First-principles data

Q: What does r²SCAN molecular dynamics give for one impact of a neutral 6.8 eV Xe atom on pristine platinum (111) surface (approach at 45° from perpendicular, extrapolated incoming path passing two first-layer Pt atoms at 1.09 and 1.00 Å, target temperature 0 K, depth increasing inward from the highest host atom) (remark: one trajectory, not a mean)?
A: The slab KE at t = 118.5 fs is 0.73 eV, the slab KE at t = 142 fs is 2.12 eV, the slab KE at t = 200 fs is 1.41 eV, the slab KE at t = 227.9 fs is 1.03 eV, the slab KE at t = 255.7 fs is 1.25 eV and the slab KE at t = 311.6 fs is 1.41 eV.

Task: estimate the r²SCAN molecular dynamics result for one impact of a neutral 25 eV Ar atom on p(2×2)-reconstructed clean Si(100) with buckled dimers (perpendicular impact on a slab at 0 K, lateral offsets of 1.79 Å from an uppermost Si and 0.84 Å from Si lying 1.4 Å below the top, depth positive below the highest host atom) (remark: one trajectory, not a mean).
Answer: slab KE at t = 36.9 fs 3.33 eV, slab KE at t = 40.2 fs 4.78 eV, slab KE at t = 78.7 fs 10.98 eV, slab KE at t = 180.7 fs 6.50 eV, slab KE at t = 297.7 fs 7.41 eV and slab KE at t = 378.7 fs 9.00 eV

Q: What does r²SCAN molecular dynamics give for one impact of a neutral 25 eV H atom on fluorinated monoclinic HfO2(-111) at a coverage of 18.3 F nm⁻² (incidence ⊥ surface, F 1.14 Å off the incident axis at height 1.0 Å, Hf 1.30 Å off it at depth 0.5 Å, slab T = 0 K, depth from the top host atom (+ below, − above)) (remark: one trajectory, not a mean)?
A: The slab KE at t = 42.8 fs is 1.19 eV and the slab KE at t = 84.1 fs is 1.40 eV.

Q: What does r²SCAN molecular dynamics give for one impact of a neutral 8 eV He atom on pristine tungsten (100) surface (perpendicular impact on a slab at 0 K, lateral offsets of 1.27 Å from an uppermost W and 1.01 Å from W lying 1.5 Å below the top, depth positive below the highest host atom) (remark: one trajectory, not a mean)?
A: The slab KE at t = 97.7 fs is 0.14 eV.

Task: estimate the r²SCAN molecular dynamics result for one impact of a neutral 75 eV Ar atom on monolayer MoS2 (θi = 0° from the normal, aim point 0.1 Å off the center of the widest top-layer gap, impact parameter b = 1.73 Å (top S) and 1.87 Å (top S), T_slab = 0 K, depth = 0 at the topmost host atom, positive downward) (remark: one trajectory, not a mean).
Answer: slab KE at t = 354.3 fs 8.72 eV